With GGA-PBEsol, we obtain for Co2 Mn1 Pb1 in Fm3̄m, No. 225 a net magnetic moment μ of 1.3 μB per atom.
Calculations on As2 La1 U1 in P4/mmm, No. 123 with r²SCAN yield a net magnetic moment μ of 0.7 μB per atom.
With optPBE-vdW, we obtain for Mg2Sc2MnS6 in C2/m a net magnetic moment μ of 0.5 μB per atom.
Calculations on a (100)-oriented surface of Gd1 Sc1 Si1 in I4/mmm, No. 139 (8.3 Å film) with PBEsol+SOC yield a net magnetic moment μ of 2.7 μB per atom.
Calculations on Co1 Rh2 W1 in Ama2, No. 40 with BEEF-vdW yield a net magnetic moment μ of 0.2 μB per atom.
With GGA-PBEsol, we obtain for a (112̄0)-oriented surface of Co1 Ge1 Mn1 in P6₃/mmc, No. 194 (4.0 Å film) a net magnetic moment μ of 1.2 μB per atom.
With WC, we obtain for Cu4 Ni4 Rh1 in I4/mmm, No. 139 a net magnetic moment μ of 0.1 μB per atom.
With r²SCAN, we obtain for the (0001) surface of TiAu3Zn3 in R-3 (12.0 Å film) a net magnetic moment μ of 0.2 μB per atom.